Calculated properties

1. GeSi5 in C222, +1.5% biaxial strain in the (001) plane: GW (G0W0@HSE06) calculated smallest direct gap 1.069 eV
2. W2Mo2CrN5 in P-6m2, #187, P3m1 chemical order, 18% hetero-pairs: GGA-PBEsol density of states within about 0.4 eV of the Fermi level 0.612 states/eV per atom, energy relative to the P3m1 order with 9% unlike pairs 7.426 meV/atom
3. Ca8CoNi3 in Pm, #6: r²SCAN mean distance from the Co site to its 2 nearest neighbours 2.243 Å
4. rock-salt nickel(II) oxide: rev-vdW-DF2+SOC largest orbital moment on one atom, in size 0.129 μB
5. V3Mn4Ga in Pmmm, #47: MACE-MPA-0 (machine-learned potential) (remark: without LO-TO splitting) highest zone-center phonon frequency 295 cm⁻¹
6. ZrV2C in Cmcm, #63: r²SCAN lattice constant a 3.176 Å, lattice constant b 9.246 Å, lattice constant c 7.005 Å, density 6.624 g/cm³, mean distance to the nearest neighbour 2.281 Å, shortest distance from C to its first shell of neighbours 2.189 Å
7. FeCu2Au in R-3m: PET-OMat-S (machine-learned potential) shear modulus (Hill average) 33.51 GPa, Young's modulus (Hill average) 93.19 GPa, elastic constant C11 193.5 GPa, elastic constant C12 134.2 GPa, elastic constant C13 101.3 GPa, elastic constant C33 216.5 GPa
8. Tm2PdPtBi2 in P-4m2: GGA-PBEsol density 11.93 g/cm³, mean distance to the nearest neighbour 2.868 Å, lattice constant a 4.703 Å, lattice constant c 6.657 Å, mean distance from the Bi site to its 4 nearest neighbours 2.881 Å
9. Mg2Sc2O5 in P63/mmc: r²SCAN shear modulus (Hill average) 60.53 GPa, Young's modulus (Hill average) 160.2 GPa, elastic constant C11 253.8 GPa, elastic constant C12 152.9 GPa, elastic constant C13 77.41 GPa
10. Zn3Pb5S8 in Pm: PET-OMAD-S (machine-learned potential) volume 25.9 Å³ per atom
11. In2GaAlSe4 in I-4, #82, at the lattice parameters of In2GaAlS4: HSE calculated smallest direct gap 1.829 eV
12. Cr7Ir in P4/mmm, #123: SevenNet-0 (machine-learned potential) bulk modulus 233 GPa
13. Ta4Sb2AsP in P-3m1, #164: SevenNet-0 (machine-learned potential) volume 19.2 Å³ per atom
14. Pd2AgCu2In in P-6m2, #187, at p = 16 GPa: r²SCAN change in volume -8.731 %
15. Pt2ZnPb2 in P-3m1, #164: HSE calculated band gap 0.00 eV
16. TaWV2C4 in C2/m, #12: PET-OMat-S (machine-learned potential) bulk modulus 292 GPa